Computed values

* Cd2Hg2S3Se in Amm2, 1 + 1 superlattice: Stillinger-Weber (force field) bulk modulus 61 GPa